Q: What does PBEsol on HSE06 geometries give for the fluorine–nitrogen complex (F_O–N_O) in θ-Al2O3 (C2/m, monoclinic) (charge -1, spin 1/2, on the O site with 3 Al at a mean 1.83 Å and the O site with 4 Al at a mean 1.93 Å, about C1 symmetry, nucleus: Al with 6 O at 1.78 to 2.04 Å, 3.23 Å from the atom with the most spin) (remark: this charge is never the stable one)?
A: The ²⁷Al quadrupolar coupling constant is -7.82 MHz and the spin-up minus spin-down electron count in the atom's Voronoi cell is 0.014 electrons.

Q: What does r2SCAN on HSE06 geometries give for the calcium–germanium complex (Ca_Al–Ge_Al) in 2H-AlN (charge -1, spin 1/2, about C1 symmetry, nucleus: Al with 4 N at 1.88 to 1.90 Å, 5.15 Å from the atom with the most spin) (remark: this charge is never the stable one)?
A: The ²⁷Al quadrupolar coupling constant is 1.85 MHz and the spin-up minus spin-down electron count in the atom's Voronoi cell is 0.004 electrons.